{"formula": "C12H4F4Cl2Se2", "sg": "P-1", "xc": "rVV10", "remark": "doubtful", "hole mass (harmonic mean over directions) [m_e]": 1.083}